Calculated properties

With LDA on r2SCAN+rVV10 geometries, we obtain for a freestanding ZrO$_{2}$ membrane with (-111) faces and 6 cation layers, derived from the monoclinic P21/c polymorph (2 H$_{2}$O on each face, 2 La_Zr + 1 V_O per 44 Å² cell, dopants in the surface cation layer) (remark: the same calculation in r2SCAN+rVV10 missed its lab check; includes a lasting rearrangement of the host) an energy of segregation from the slab's innermost layers (negative when energetically favourable) of -1.028 eV per La.